DFT results

DFT-HSE06 gives N on C's site with added H near the interface of nitrided SiO2 on the polar faces of 4H-SiC (3.8 Å into the 4H-SiC from interface 1, the Si face, (0001), of 4H-SiC against nitrided SiO2) (remark: one site in one model; its depth differs with its charge) a M_tot (spin) for charge state +2 of 0.00 μB.